DFT (PBEsol) gives a Nb dopant on a W site (Nb_{W}) in WO3 (No. 19) (substitution level 1/8) a substitutional energy of 0.34 eV.
SCAN+rVV10 predicts that Y substituting for Ta in TaB2 (P-3m1) (1 in 18) (remark: doubtful: it includes the strain energy of another functional's geometry) has a substitutional energy of -0.45 eV.
BEEF-vdW gives C substituting for N (next to 3 Nb and 3 Zr) in HfZrNb2N4 (P-6m2) (1 in 16) a substitutional energy of 1.16 eV.
DFT (PBEsol) gives a Cu dopant on a Mg site (Cu_{Mg}) in Pd2ScMg2 (No. 164) (substitution level 1/12) a substitutional energy of 0.88 eV.
SOGGA11 predicts that a Si dopant on a B site (Si_{B}) in calcite-type YbBO3 (substitution level 1/8) has a substitutional energy of 2.47 eV.
hybrid DFT (HSE06) gives a Cl dopant on a S site (Cl_{S}) (next to 1 In, 1 Mg and 2 Sc) in InScMgS4 (No. 74) (substitution level 1/16) (remark: doubtful: it includes the strain energy of another functional's geometry) a substitutional energy of 0.26 eV.
PET-OMAD-S (machine-learned potential) predicts that an Al dopant on a Sn site (Al_{Sn}) in Sn2SrCs2S4 (No. 12) (substitution level 1/6) has a substitutional energy of -0.52 eV.
DFT (r2SCAN) predicts that a vanadium dopant on a Mo site (site 3 of 3) in MoHfN2 (No. 149) (substitution level 1/9) has a substitutional energy of -0.86 eV.